Compound, Symmetry, Theory, Result
Mn2TiGa, Fm-3m, r2SCAN, colour CIELAB (L*) 76; colour CIELAB (a*) 2; colour CIELAB (b*) 7; colour CIELAB (C*) 7
Ag14AuGa, Amm2, r2SCAN, "electrons per atom (filled shells, Ga 4p) 2.7; band centre from the Fermi level (filled shells, Ga 4p) -3.46 eV"
Tb(SO₄)F·H₂O, P2₁/c, r2SCAN, electron density of states mass 2.3 m_e; effective density of conduction states at 300 K 8.5e+19 per cm³; distance to the next conduction band 0.12 eV; hole mass 8.5 m_e; hole density of states mass 8.6 m_e; effective density of valence states at 300 K 6.3e+20 per cm³
AcHSe, P63/mmc, r2SCAN, field gradient Vzz (Se) 2.17 ×10²¹ V/m²; field gradient's asymmetry (Se) 0.00
C₁₀H₈Br₂HgN₂S₂, C2/c, r2SCAN, r2SCAN gap without the coupling 3.44 eV
Ga₅La₂Pt₃, Ibam, r2SCAN, "electrons per atom (filled shells, La 5d) 2.1; band centre from the Fermi level (filled shells, La 5d) -2.71 eV; electrons per atom (filled shells, La 4f) 0.2; band centre from the Fermi level (filled shells, La 4f) -1.98 eV; electrons per atom (filled shells, Pt 5d) 8.9; band centre from the Fermi level (filled shells, Pt 5d) -3.70 eV"
MgNi₄Sn₅, C2/m, r2SCAN, wavelength (dip in reflectance) 400 nm; reflectance (dip in reflectance) 40 %
FeIn₃O₁₀Ti₂, P2₁, r2SCAN+U shifted to the HSE06 gap, refractive index at long wavelengths 2.20; electronic permittivity 4.82; refractive index at 589 nm 2.28; birefringence at long wavelengths 0.134; birefringence at 589 nm 0.142; Abbe number 20